NiTeO in P4/nmm by LDA (remark: doubtful: it includes the strain energy of another functional's geometry) → E_form -0.46 eV atom⁻¹
Zn2LaSi2 in P4/mmm by r2SCAN → E_form -0.42 eV atom⁻¹
As3SeS2Cl3 in P1, P1 ordered phase, 53% dissimilar pairs by HSE06+D3(BJ) (remark: doubtful: it includes the strain energy of another functional's geometry) → E_form -0.37 eV atom⁻¹
Pd8Zn2Sb in C2/m by r2SCAN → E_form -0.40 eV atom⁻¹
RhRu7 in Fm-3m by revTPSS (remark: doubtful: it includes the strain energy of another functional's geometry) → E_form 0.10 eV atom⁻¹
TaCo2B4 in Immm by AM05 → E_form -0.66 eV atom⁻¹
C7H10Se5 in P1 by LDA (remark: doubtful: it includes the strain energy of another functional's geometry) → E_form 0.08 eV atom⁻¹
Pb3Nb2TiO9 in P-3m1 by optB86b-vdW (remark: doubtful: it includes the strain energy of another functional's geometry) → E_form -2.35 eV atom⁻¹
Ir3NiGe4 in Pm by MACE-MPA-0 (machine-learned potential) → E_form -0.33 eV atom⁻¹
Au7Cu2In2 in C2/m by r2SCAN → E_form -0.04 eV atom⁻¹
Rh2Al3 in Fddd by OFR2 (remark: doubtful: it includes the strain energy of another functional's geometry) → E_form -0.83 eV atom⁻¹
Ni2PdCuSn4 in P-3m1 by SevenNet-l3i5 (machine-learned potential) → E_form -0.26 eV atom⁻¹
LiHgPS4 in I-4 by r²SCAN+rVV10 → E_form -0.64 eV atom⁻¹
Cd6STe5 in C2/m by PBEsol → E_form -0.28 eV atom⁻¹
Cd2Bi2O7 in C2/m by SevenNet-0 (machine-learned potential) → E_form -0.84 eV atom⁻¹
YClAt2 in R3m by PET-MAD-S 1.6+D3(BJ) (machine-learned potential) → E_form -1.74 eV atom⁻¹